Calculated properties

With LDA, we obtain for Nb₅HfN₆ (P6̄m2) a calculated band gap of 0.0 eV. Calculations on fluorite-type Ga₂Pt (with the lattice vectors of PtAl₂) with PET-MAD-S 1.6 (machine-learned potential) yield a bulk modulus B0 of 113 GPa. With LDA, we obtain for a 2D sheet of MnPTe₃ an average nearest-neighbor distance ⟨dNN⟩ of 2.493 angstrom, a vertical distance between the top and bottom atoms of 3.085 angstrom, a unit-cell parameter a of 6.610 angstrom and an average distance from the Te site to the atoms in its nearest-neighbour shell of 2.569 angstrom. When unstrained MnS2 (cubic, Pa-3) is measured, the density is 3.463 g/cm³. With GGA-PBEsol, we obtain for MnS₂ (Fd3̄m) (+1.5% [111] uniaxial strain) a unit-cell parameter a of 9.380 angstrom, a density of 3.833 g/cc, an average nearest-neighbor distance ⟨dNN⟩ of 2.304 angstrom, a shortest Mn nearest-neighbour distance of 2.301 angstrom, a longest Mn–neighbour distance in the first coordination sphere of 2.310 angstrom and a mean strain normal to the load axis of -0.431 %.